Computed values

[r²SCAN] Sc₆As₅Se in C2/m, monoclinic: G-modulus = 63.6 GPa, E = 155 GPa, Poisson ratio = 0.22, density = 4.89 g/cm3, bulk modulus −V(∂P/∂V) = 91.8 GPa, universal anisotropy index (5G_V/GR + KV/KR − 6) = 0.32
[r2SCAN+U] MoAlBa₂O₆ in I4/mmm, tetragonal: G-modulus = 94.4 GPa, E = 239 GPa, Poisson ratio = 0.27, density = 6.54 g/cm3, bulk modulus −V(∂P/∂V) = 171 GPa, universal anisotropy index (5G_V/GR + KV/KR − 6) = 0.31
[r2SCAN+rVV10] Ag2HgI4 in P-42m: G-modulus = 5.0 GPa, E = 13.8 GPa, Poisson ratio = 0.38, density = 5.98 g/cm3, bulk modulus −V(∂P/∂V) = 19.4 GPa, universal anisotropy index (5G_V/GR + KV/KR − 6) = 1.6 [expt.: Ag2HgI4 (α (tetragonal)): density = 6.02 g/cm³]
[r²SCAN] Al₄CoFeY₂ in Amm2, orthorhombic: G-modulus = 49.2 GPa, E = 125 GPa, Poisson ratio = 0.27, density = 4.60 g/cm3, bulk modulus −V(∂P/∂V) = 87.5 GPa, universal anisotropy index (5G_V/GR + KV/KR − 6) = 0.69
[r²SCAN] Ba₂AsF₇ in C2/c, monoclinic: G-modulus = 16.1 GPa, E = 37.7 GPa, Poisson ratio = 0.17, density = 4.76 g/cm3, bulk modulus −V(∂P/∂V) = 17.8 GPa, universal anisotropy index (5G_V/GR + KV/KR − 6) = 0.95
[r²SCAN] Hf3WAl8 in R3m: G-modulus = 98.8 GPa, E = 239 GPa, Poisson ratio = 0.21, density = 7.89 g/cm3, bulk modulus −V(∂P/∂V) = 139 GPa, universal anisotropy index (5G_V/GR + KV/KR − 6) = 0.04
[r²SCAN] PdHf₆As₂ in P-62m, hexagonal: G-modulus = 78.6 GPa, E = 199 GPa, Poisson ratio = 0.27, density = 12.6 g/cm3, bulk modulus −V(∂P/∂V) = 143 GPa, universal anisotropy index (5G_V/GR + KV/KR − 6) = 0.15
[r2SCAN+rVV10] ThCeCa₂As₄ in P2/m, monoclinic: G-modulus = 41.1 GPa, E = 102 GPa, Poisson ratio = 0.24, density = 5.83 g/cm3, bulk modulus −V(∂P/∂V) = 66.2 GPa, universal anisotropy index (5G_V/GR + KV/KR − 6) = 0.58